First-principles data

Calculations on ZnPd3Cu2 [P-3m1] with MS-B86bl (remark: doubtful: it includes the strain energy of another functional's geometry) yield a formation energy of -0.31 eV per atom. With vdW-DF-cx, we obtain for Sc2NAs [R-3m] (remark: doubtful: it includes the strain energy of another functional's geometry) a formation energy of -1.72 eV per atom. With AM05, we obtain for Cr$_{3}$Sn [P6$_{3}$/mmc] (remark: doubtful: it includes the strain energy of another functional's geometry) a formation energy of 0.28 eV per atom. Calculations on Sc4Os3Ru3Co2 [R-3m] (2 + 2 superlattice) with r2SCAN yield a formation energy of -0.39 eV per atom.